Within r2SCAN meta-GGA, Ir_Pb in tetragonal perovskite lead(II) titanate is found to have a shortest Ir–O bond length, q = +3 of 1.93 Å, an iridium displacement from the lattice site in the +3 charge state of 0.60 Å, a shortest Ir–O bond length, q = +2 of 1.90 Å, an iridium displacement from the lattice site in the +2 charge state of 1.23 Å, a shortest Ir–O bond length, q = +1 of 1.97 Å and an iridium displacement from the lattice site in the +1 charge state of 1.24 Å.